Computed values

We ran r²SCAN+U on a neutral vacant strontium site (VSr) in TiMnSr₄O₈ in Cmmm (under Sr-rich conditions, 4i site with fractional coordinates 0, 0.35, 0) and found that its defect formation energy is 9.26 eV.

When a neutral S vacancy in Mg5SeS4 in I4/mmm (site 4e at 0 0 0.1, S-rich) is calculated with DFT-r2SCAN, the defect formation energy is 4.79 eV.

We ran DFT-r2SCAN on a neutral vacant germanium site (VGe) in Mn₂BaGe₂ in I4/mmm (Ge-rich) and found that its defect formation energy is 2.23 eV.

When a neutral vacant iron site (VFe) in Al₂Fe₈Si in C2/m (under Fe-rich conditions, 4i site with fractional coordinates 0.36, 0, 0.83) is calculated with DFT-r2SCAN, the defect formation energy is 1.03 eV.

When a neutral vacant calcium site (VCa) in Pd₃CaBa₂O₆ in Fmmm (Ca-rich) is calculated with DFT-r2SCAN, the defect formation energy is 6.90 eV.

We ran DFT-r2SCAN on a neutral vacant mercury site (VHg) in HgCs₂F₄ in I4/mmm (Hg-rich) and found that its defect formation energy is 4.11 eV.

We ran DFT-r2SCAN on a neutral Ta vacancy in TaW3 in P4/mmm (Ta-rich) and found that its defect formation energy is 5.08 eV.

When a neutral vacant silicon site (VSi) in Ba₂Si in Pnma (Si-rich) is calculated with DFT-r2SCAN, the defect formation energy is 1.58 eV.

We ran r²SCAN+rVV10 on a neutral vacant zinc site (VZn) in ZnMgTeSe in R3m (Zn-rich) and found that its defect formation energy is 3.04 eV.

We ran DFT-r2SCAN on a neutral Ca vacancy in Ca2HfO4 in Pbam (Ca-rich) and found that its defect formation energy is 9.44 eV.

When a neutral S vacancy in InSiS3 in P-31m (S-rich) is calculated with r²SCAN+rVV10, the defect formation energy is 2.84 eV.

We ran DFT-r2SCAN on a neutral vacant tungsten site (VW) in W₂N in P6₃/mmc (W-rich) and found that its defect formation energy is 2.06 eV.

We ran DFT-r2SCAN on a neutral vacant copper site (VCu) in Cu₅Mg₈Y₅ in Pmma (lattice site 2e, (x, y, z) = (0.25, 0, 0.78), at the Cu-rich chemical potential) and found that its defect formation energy is 0.77 eV.

We ran DFT-r2SCAN on a neutral vacant tantalum site (VTa) in TaCu₃Se₃S in R3m (Ta-rich) and found that its defect formation energy is 5.64 eV.

We ran DFT-r2SCAN on a neutral vacant lanthanum site (VLa) in La₄Si₇ in C2/m (Wyckoff 8j, x = 0.14, y = 0.25, z = 0.37, lanthanum-rich growth) and found that its defect formation energy is 3.48 eV.

We ran DFT-r2SCAN on a neutral vacant indium site (Va_In) in monoclinic VInO₄ in C2/m (Wyckoff position 4g (0, 0.19, 0), In-rich limit) and found that its defect formation energy is 7.86 eV.

When a neutral vacant gold site (VAu) in InAuLa in P6̄2m (Wyckoff 2d, x = 1/3, y = 2/3, z = 0.5, gold-rich growth) is calculated with DFT-r2SCAN, the defect formation energy is 1.98 eV.

When a neutral P vacancy in InPS4 in I-4 (P-rich) is calculated with DFT-r2SCAN, the defect formation energy is 3.32 eV.

We ran DFT-r2SCAN on a neutral vacant scandium site (VSc) in Sc₂S₃O₁₂ in R3̄c (Sc-rich) and found that its defect formation energy is 16.13 eV.

We ran r²SCAN+rVV10 on a neutral Hg vacancy in HgCd4Se5 in R3m (Hg-rich) and found that its defect formation energy is 2.04 eV.

When a neutral vacant zinc site (VZn) in MoZnTeO₆ in P2₁2₁2 (Zn-rich) is calculated with r²SCAN+rVV10, the defect formation energy is 6.79 eV.

We ran DFT-r2SCAN on a neutral vacant oxygen site (VO) in monoclinic Gd₂O₃ in C2/m (Wyckoff 2a, (x, y, z) = (0, 0, 0), O-rich chemical potentials) and found that its defect formation energy is 6.61 eV.

We ran DFT-r2SCAN on a neutral vacant silicon site (VSi) in YSi₂ in P6/mmm (Si-rich) and found that its defect formation energy is -0.72 eV.

We ran DFT-r2SCAN on a neutral vacant nitrogen site (VN) in Eu₄LiB₃N₆ in Im3̄m (N-rich) and found that its defect formation energy is 3.55 eV.